DFT results

[GGA-PBEsol] tetragonal Rb2Cs3Br2I3 in I4/mmm, neutral Br-on-I antisite defect (next to 2 Cs and 4 Rb), 30-atom cell, from the pure elements: formation energy E_f = -0.36 eV
[PBE+D3(BJ)] monoclinic In2Bi2As3Br3 in Cm, two-dimensional crystal, 1 layer: computed Eg = 0.47 eV
[GGA-PBE] cubic PbAg in Pm-3m, (110) surface plane, 10.4 Å film: electronic DOS in a window of about ±0.2 eV centered on the Fermi energy = 0.516 states/eV per atom
[GGA-PBE] bronze-phase TiO2: ΔHf = -3.06 eV/atom; vs experiment: TiO2 (rutile, P42/mnm): formation enthalpy = -225.7 kcal/mol, or -3.262 eV/atom
[GW (G₀W₀@PBE)] rhombohedral Al2ScYO6 in R3: computed Eg = 6.69 eV
[DFT-LDA] 1T-CrTe2, two-dimensional crystal, 3 layers: WF = 5.26 eV
[r²SCAN] SrAg4Sb2 in R-3m, Se substituting for Sb, 1 in 8: unit cell dimension a = 4.724 Å, unit-cell edge length c = 25.39 Å, average bond length at the dopant site (10 nearest neighbors) = 3.169 Å, volume change per atom = -0.879 %
[SCAN] rhombohedral Al4C3 in R-3m (remark: doubtful: it includes the strain energy of another functional's geometry): ΔHf = -0.28 eV/atom; vs experiment: formation enthalpy = -209 kJ/mol (298 K)
[GGA-PBE] TiHfS2Se2, In incorporated on the Hf sublattice in a sheet, 16.7% In: thickness d from the bottommost to the topmost atom = 3.130 Å, average bond length at the dopant site (6 nearest neighbors) = 2.706 Å, relative change in area per atom = 0.123 %
[GGA-PBEsol] tetragonal AgW4 in I4/mmm: unit cell dimension a = 3.224 Å, unit-cell edge length c = 15.37 Å
[optB86b-vdW] monoclinic NaN3, (100) surface plane, 17.7 Å film: ionization potential (IP) = 5.64 eV
[MACE-MPA-0 (machine-learned potential)] rhombohedral InAuO2 in R-3m, neutral Au interstitial, 28-atom cell, from the pure elements: formation energy E_f = 2.37 eV